r2SCAN run on La2AgCu4Ge3 in P-4m2, no. 115, neutral Ge_Cu (site 2 of 3), 30 atoms per supercell, pure elements as reference finished: defect formation energy = 0.69 eV
PBEsol run on Ag2Cu7 in P-31m (remark: without LO-TO splitting) finished: ω_max(Γ) = 235 cm-1
r2SCAN run on InGaAl2P2Sb2 in Cm, no. 8 finished: shortest interatomic distance d_min = 2.447 Å
r2SCAN run on Ru3Rh2CoAl6 in C2/m, no. 12, Pt_Ru (site 1 of 2), site fraction 1/6 finished: density of states within about 0.4 eV of the Fermi energy = 0.233 states/eV per atom